First-principles data

formula	system	method	remark	result
the reaction CH3CHOH* → CH3CHO* + H* on Mo(110)	-	rev-vdW-DF2	not checked against measurements	surface reaction energy ΔE, each adsorbate in its own cell -1.27 eV
Si-H-terminated α-cristobalite SiO2(101) (4.9 groups/nm²)	reaction Si-H* + HfCl4 → Si-Cl* + HfHCl3, 1.63 nm² of surface per supercell	optB88-vdW//r2SCAN+rVV10	not checked against measurements	energy of the adsorbed products relative to the separated reactants 0.52 eV; E(separated products) − E(separated reactants) 1.07 eV; energy required to desorb the gaseous product 0.55 eV
bare Ru(0001)	reaction Ru(chd)(CO)3 → Ru(chd)(CO)2* + CO* (Ru(chd)(CO)3 = tricarbonyl(1,3-cyclohexadiene)ruthenium) at a full inhibitor layer of ethanol (bound by EtOH → C2H5O* + ½ H2; 5.7 per nm²), 1.57 nm² cell	rev-vdW-DF2//r2SCAN+rVV10	not checked against measurements; a spectator ligand has slipped on or left its metal; the inhibitors move aside, over an unknown barrier	energy of the adsorbed products relative to the separated reactants -1.44 eV
the reaction CCHCC* → CCHC* + C* on Ir(211)	-	RPBE//rev-vdW-DF2	not checked against measurements	surface reaction energy ΔE, each adsorbate in its own cell -0.40 eV